NH₂/NH-terminated amorphous Si₃N₄ (4.3 NH₂/nm², 4.3 NH/nm²), reaction MoOF4 → MoOF3* + F* at a full inhibitor layer of acetylacetone (enol) (bound by Hacac + NH2* → C5H7O2* + NH3; 3.4 per nm²), less one molecule per cell,, 1.16 nm² cell, gas at 10 Pa | transition-state theory on rev-vdW-DF2//r2SCAN+rVV10 (remark: not checked against measurements; an unconfirmed saddle; its edge-sharing tetrahedra may be unusually reactive; one patch of a glass that a learned potential made; other bonds change too; the slab has a lower form; with estimated vibrations) | log10 of the first-order rate constant for reaction of the adsorbed species, in s⁻¹, at 400 °C: -4.4
amorphous SiO₂ with 4.1 OH/nm², reaction CF3COOH → O2CCF3* + H* (opening one of the surface's Si-O bonds), 1.45 nm² cell, gas at 10 Pa | transition-state theory on rev-vdW-DF2//r2SCAN+rVV10 (remark: this method missed its lab check on sticking probabilities; a lower path may exist; one patch of a glass that a learned potential made; the slab has a lower form; with estimated vibrations) | log10 of the first-order rate constant for reaction of the adsorbed species, in s⁻¹, at 250 °C: -1.9
clean (0001) surface of ruthenium, reaction Ru(PhEt)(Et-chd) → Ru(PhEt)* + Et-chd* (Ru(PhEt)(Et-chd) = (1-ethyl-1,4-cyclohexadiene)(ethylbenzene)ruthenium) at a full inhibitor layer of butanethiol (bound by BuSH → C4H9S* + ½ H2; 5.7 per nm²), 1.57 nm² cell, gas at 10 Pa | transition-state theory on rev-vdW-DF2//r2SCAN+rVV10 (remark: not checked against measurements; a surface atom is drawn up, over an unknown barrier; from a constrained structure, not a true saddle; its electronic state is in doubt; with estimated vibrations) | log10 of the first-order rate constant for reaction of the adsorbed species, in s⁻¹, at 250 °C: -59.9
clean (111) surface of copper, reaction [C2H3O2]* + HfCl4 → Cl* + [C2H3O2]HfCl3* at a full inhibitor layer of acetic acid (bound by AcOH → C2H3O2* + ½ H2; 6.7 per nm²), 1.48 nm² cell, gas at 10 Pa | transition-state theory on rev-vdW-DF2//r2SCAN+rVV10 (remark: not checked against measurements; with estimated vibrations) | log10 of the first-order rate constant for reaction of the adsorbed species, in s⁻¹, at 250 °C: 7.2
amorphous HfO2 with 6.7 OH per nm², reaction PH3 → PH2* + H*, 1.19 nm² cell, gas at 10 Pa | transition-state theory on ωB97M-V//r2SCAN+rVV10 (remark: r2SCAN+rVV10 missed its lab check on sticking probabilities; a lower path may exist; one patch of a glass that a learned potential made; other bonds change too; with estimated vibrations) | log10 of the first-order rate constant for reaction of the adsorbed species, in s⁻¹, at 250 °C: -8.9
amorphous Ta₂O₅ with 4.7 OH/nm², reaction O-H* + Hf(NMe2)4 → O-Hf(NMe2)3* + HNMe2 (Hf(NMe2)4 = tetrakis(dimethylamido)hafnium) at a full inhibitor layer of butanethiol (bound by BuSH + OH* → C4H9S* + H2O; 3.1 per nm²), 1.27 nm² cell, gas at 10 Pa | transition-state theory on optB88-vdW//r2SCAN+rVV10 (remark: not checked against measurements; from a constrained structure, not a true saddle; one patch of a glass that a learned potential made; the slab has a lower form; with estimated vibrations) | log10 of the first-order rate constant for reaction of the adsorbed species, in s⁻¹, at 250 °C: 5.4
clean (110) surface of tungsten, reaction [C5H14NSi]* + Hf(OiPr)4 → OiPr* + [C5H14NSi]Hf(OiPr)3* (Hf(OiPr)4 = tetraisopropoxohafnium) at a full inhibitor layer of (dimethylamino)trimethylsilane (bound by SiMe3(NMe2) → SiC5H14N* + ½ H2; 2.0 per nm²), 1.48 nm² cell, gas at 10 Pa | transition-state theory on rev-vdW-DF2//r2SCAN+rVV10 (remark: not checked against measurements; with estimated vibrations) | log10 of the first-order rate constant for reaction of the adsorbed species, in s⁻¹, at 250 °C: -12.7
disordered RuO2 layer on Ru(0001), with 3.8 OH per nm² (a model of ruthenium's native oxide), reaction HfCl4 → HfCl3* + Cl* at a full inhibitor layer of aniline (bound by aniline + OH* → C6H6N* + H2O; 3.8 per nm²), 1.57 nm² cell, gas at 10 Pa | transition-state theory on rev-vdW-DF2//r2SCAN+rVV10 (remark: not checked against measurements; from a constrained structure, not a true saddle; its electronic state is in doubt; one patch of a glass that a learned potential made; the top may be a constrained point on the way into the layer; with estimated vibrations) | log10 of the first-order rate constant for reaction of the adsorbed species, in s⁻¹, at 250 °C: 0.0
amorphous Al₂O₃ with 7.2 OH/nm², reaction MoCl5 → MoCl4* + Cl* at a full inhibitor layer of dichlorodimethylsilane (bound by SiMe2Cl2 + H* → SiC2H6Cl* + HCl; 3.6 per nm²), less one molecule per cell,, 1.11 nm² cell, gas at 10 Pa | transition-state theory on rev-vdW-DF2//r2SCAN+rVV10 (remark: not checked against measurements; one patch of a glass that a learned potential made; the slab has a lower form; with estimated vibrations) | log10 of the first-order rate constant for reaction of the adsorbed species, in s⁻¹, at 400 °C: 0.3
bare TiN(100) slab, reaction [C2H5O]* + Ru(tmm)(CO)3 → [C2H5O]Ru(tmm)(CO)2* + CO (Ru(tmm)(CO)3 = tricarbonyl(trimethylenemethane)ruthenium) at a full inhibitor layer of ethanol (bound by EtOH → C2H5O* + ½ H2; 6.7 per nm²), less one molecule per cell,, 1.78 nm² cell, gas at 10 Pa | transition-state theory on rev-vdW-DF2//r2SCAN+rVV10 (remark: not checked against measurements; from a constrained structure, not a true saddle; with estimated vibrations) | log10 of the first-order rate constant for reaction of the adsorbed species, in s⁻¹, at 250 °C: -26.6
4H-SiC(0001), with one H on each top Si atom, reaction Si-H* + SiMe3(NMe2) → Si-NMe2* + SiHMe3 (SiMe3(NMe2) = (dimethylamino)trimethylsilane), 0.98 nm² cell, gas at 10 Pa | transition-state theory on ωB97M-V//r2SCAN+rVV10 (remark: r2SCAN+rVV10 missed its lab check on sticking probabilities; on the hexagonally stacked one of this polytype's two terraces; with estimated vibrations) | log10 of the first-order rate constant for reaction of the adsorbed species, in s⁻¹, at 250 °C: -23.2
amorphous MoO3 with 4.1 OH per nm² (a model of molybdenum's native oxide), reaction O-[C3H9Si]* + Hf(NMe2)4 → O-Hf(NMe2)3* + [C3H9Si]NMe2 (Hf(NMe2)4 = tetrakis(dimethylamido)hafnium) at a full inhibitor layer of (dimethylamino)trimethylsilane (bound by SiMe3(NMe2) + H* → SiC3H9* + C2H7N; 2.7 per nm²), less one molecule per cell,, 1.46 nm² cell, gas at 10 Pa | transition-state theory on optB88-vdW//r2SCAN+rVV10 (remark: not checked against measurements; from a constrained structure, not a true saddle; its electronic state is in doubt; may be too low, as electrons probably enter the slab's coarsely sampled conduction band; one patch of a glass that a learned potential made; with estimated vibrations) | log10 of the first-order rate constant for reaction of the adsorbed species, in s⁻¹, at 250 °C: -16.3
clean (110) surface of molybdenum, reaction Mo(CO)6 → Mo(CO)5* + CO* at a full inhibitor layer of 1-octanethiol (bound by OctSH → C8H17S* + ½ H2; 5.9 per nm²), 1.54 nm² cell, gas at 10 Pa | transition-state theory on rev-vdW-DF2//r2SCAN+rVV10 (remark: not checked against measurements; from a constrained structure, not a true saddle; the inhibitors move aside, over an unknown barrier; the top may be a constrained point on the way into the layer; with estimated vibrations) | log10 of the first-order rate constant for reaction of the adsorbed species, in s⁻¹, at 250 °C: -52.9
hydroxylated m-ZrO₂(1̄11), bridging OH coverage 4.5 nm⁻², reaction O-H* + MoO2Cl2 → O-MoOCl2(OH)*, 1.33 nm² cell, gas at 10 Pa | transition-state theory on optB88-vdW//r2SCAN+rVV10 (remark: r2SCAN+rVV10 missed its lab check on sticking probabilities; includes a rearrangement of the surface; with estimated vibrations) | log10 of the first-order rate constant for reaction of the adsorbed species, in s⁻¹, at 250 °C: 1.6